DFT results

the reaction Mo((CH3)3CN)2Cl2(g) + 3 H2(g) → Mo(s) + 2 CH3CN(g) + 4 CH4(g) + 2 HCl(g) / CCSD(T) with measured sublimation enthalpies / reaction enthalpy ΔH at T = 298 K: 0.24 eV
reaction Ru(cymene)(chd)(g) + 32 H2O(g) → Ru(s) + 16 CO2(g) + 43 H2(g), chd: 1,3-cyclohexadiene, cymene: p-cymene / ωB97M-V with measured sublimation enthalpies (remark: this method missed its lab check) / reaction enthalpy ΔH at T = 298 K: 14.19 eV
reaction of RhH(CO)<sub>4</sub>(g) with 2 O<sub>2</sub>(g) to give Rh(s), 4 CO<sub>2</sub>(g) and 1/2 H<sub>2</sub>(g) / ωB97M(2) with measured sublimation enthalpies (remark: the same calculation in ωB97M-V missed its lab check) / reaction enthalpy ΔH at T = 298 K: -10.26 eV
the reaction MoH2Cp2(g) + 2 SiH4(g) → MoSi2(s) + 5 C2H2(g) + 5 H2(g) / CCSD(T) with measured sublimation enthalpies and rev-vdW-DF2's formation energy of the solid / reaction enthalpy ΔH at T = 298 K: 7.06 eV
reaction Ir(acac)(CO)2(g) + 6 O2(g) → Ir(s) + 7 CO2(g) + 3/2 H2(g) + 2 H2O(g), acac: acetylacetonate / ωB97M-V with measured sublimation enthalpies (remark: this method missed its lab check) / reaction enthalpy ΔH at T = 298 K: -26.09 eV
reaction Ni(acac)2(g) + 2/3 Si3H8(g) → NiSi2(s) + 2 CH3C(O)CHCCH2(g) + 5/3 H2(g) + 2 H2O(g), acac: acetylacetonate / ωB97M-V with measured sublimation enthalpies and rev-vdW-DF2's formation energy of the solid (remark: this method missed its lab check) / reaction enthalpy ΔH at T = 298 K: 1.34 eV
reaction PtCl2(CO)2(g) + H2(g) → Pt(s) + 2 CO(g) + 2 HCl(g) / ωB97M(2) with measured sublimation enthalpies (remark: the same calculation in ωB97M-V missed its lab check) / reaction enthalpy ΔH at T = 298 K: 0.40 eV
net ALD reaction W(C<sub>6</sub>H<sub>6</sub>)<sub>2</sub>(g) + 2 SiH<sub>4</sub>(g) → WSi<sub>2</sub>(s) + 4 H<sub>2</sub>(g) + 2 C<sub>6</sub>H<sub>6</sub>(g) / ωB97M-V with measured sublimation enthalpies and rev-vdW-DF2's formation energy of the solid (remark: this method missed its lab check) / reaction enthalpy ΔH at T = 298 K: -4.14 eV